Crystal  Space group  Case  Functional  Length of lattice vector a [Å]  Lattice parameter b [Å]  Lattice constant c [Å]  avg. dopant–NN distance (12 neighbors) [Å]  Relative change in volume per atom [%]
ordered W$_{0.5}$Mo$_{0.5}$Pt  Pm, no. 6  Ta at the Mo position (TaMo) (next to 2 Mo, 8 Pt and 2 W), 1 in every 8 substituted  DFT (r2SCAN)  5.603  4.506  5.605  2.796  0.446